| Formula | Space group | Case | Method | Result |
|---|---|---|---|---|
| V3Zn6Al2Ga | C2/m, no. 12 | - | LDA | electronic DOS in a window of about ±0.4 eV centered on the Fermi energy 0.431 states/eV per atom |
| NbGa3 | I4/mmm | - | HSE06 | electronic DOS in a window of about ±0.4 eV centered on the Fermi energy 0.115 states/eV per atom; maximum zone-centre phonon frequency ω_max of the modelled cell 274.7 cm⁻¹ |
| rock-salt LaP | Fm-3m, no. 225 | - | PBEsol | electronic DOS in a window of about ±0.4 eV centered on the Fermi energy 0.210 states/eV per atom; VRH shear modulus G 46.45 GPa; polycrystalline Young's modulus (Hill) 116.3 GPa; elastic stiffness coefficient c11 181.5 GPa; elastic stiffness coefficient c12 26.52 GPa; elastic stiffness coefficient c44 32.55 GPa |
| ZrWO4 | Pc, no. 7 | - | optB88-vdW+U | electronic DOS in a window of about ±0.4 eV centered on the Fermi energy 0.374 states/eV per atom |
| ScHfAg | P2_1/m, no. 11 | - | r2SCAN+SOC | electronic DOS in a window of about ±0.4 eV centered on the Fermi energy 0.816 states/eV per atom |
| L12 Cu3Al | Pm-3m | - | r2SCAN+SOC | electronic DOS in a window of about ±0.4 eV centered on the Fermi energy 0.291 states/eV per atom |
| Ag10PtAu | Fmmm, no. 69 | biaxial ε∥ = -1.5%, (100) plane | r2SCAN | electronic DOS in a window of about ±0.4 eV centered on the Fermi energy 0.256 states/eV per atom; total energy per atom referenced to zero strain 3.655 meV per atom; ⟨σ∥⟩ (tension positive) -2.390 GPa |
| Sc6CuAuIn4 | I4/mmm, no. 139 | biaxial ε∥ = -3%, (001) plane | PBEsol | electronic DOS in a window of about ±0.4 eV centered on the Fermi energy 0.880 states/eV per atom; ⟨σ∥⟩ (tension positive) -2.111 GPa |
| Cd2C | Fm-3m, no. 225 | - | r2SCAN+D4 | electronic DOS in a window of about ±0.4 eV centered on the Fermi energy 0.109 states/eV per atom |
| Ta3NbPt | Cm | - | LDA | electronic DOS in a window of about ±0.4 eV centered on the Fermi energy 0.803 states/eV per atom |
| MnCN2 | P-6m2, no. 187 | cell parameters taken from FeCN2 | PBEsol | electronic DOS in a window of about ±0.4 eV centered on the Fermi energy 0.472 states/eV per atom; maximum zone-centre phonon frequency ω_max of the modelled cell 1979 cm⁻¹; maximum atom-resolved spin moment 3.304 μ_B |
| In2B4As3N3 | P3m1 | - | r2SCAN+SOC | electronic DOS in a window of about ±0.4 eV centered on the Fermi energy 0.132 states/eV per atom |
| Ti2WC2Si | P3m1, no. 156 | - | r2SCAN+SOC | electronic DOS in a window of about ±0.4 eV centered on the Fermi energy 0.378 states/eV per atom |
| CoPdZn10 | C2/m | - | vdW-DF-cx | electronic DOS in a window of about ±0.4 eV centered on the Fermi energy 0.343 states/eV per atom |
| Ag8InSn3 | Imm2, no. 44 | - | r2SCAN | electronic DOS in a window of about ±0.4 eV centered on the Fermi energy 0.231 states/eV per atom; maximum zone-centre phonon frequency ω_max of the modelled cell 138.5 cm⁻¹; energy relative to the composition-weighted average of Ag2In and Ag2Sn in their Cmcm forms -6.749 meV per atom |
| MoAl3 | Fmmm | - | PBEsol | electronic DOS in a window of about ±0.4 eV centered on the Fermi energy 0.719 states/eV per atom; maximum zone-centre phonon frequency ω_max of the modelled cell 405.2 cm⁻¹ |